{"compound": "BaPd2GaSn", "space_group": "P4/nmm", "method": "r2SCAN", "width of the hyperbolic frequency range [eV]": 0.00, "mean interband ε″ (800–2500 nm)": 39}
{"compound": "Ni3InGe2", "space_group": "P6/mmm", "method": "r2SCAN", "nearest-neighbour Ni–Ge distance [Å]": 2.42, "nearest-neighbour Ni–In distance [Å]": 2.58}